{"formula": "LaNiSb", "sg": "P63/mmc", "case": "+3.6% biaxial strain in the (10-10) plane", "xc": "HSE06 hybrid DFT", "calculated bandgap energy [eV]": 0.00}
{"formula": "AuGe4CdSb4", "sg": "P2", "case": "at 3 GPa", "xc": "HSE03", "calculated bandgap energy [eV]": 0.00}
{"formula": "Sr2IrPtGa4", "sg": "Amm2", "case": "+0.75% biaxial strain in the (001) plane", "xc": "DFT-LDA", "calculated bandgap energy [eV]": 0.00}
{"formula": "Au2ZnGa3", "sg": "Pn-3m", "xc": "r2SCAN meta-GGA", "calculated bandgap energy [eV]": 0.00}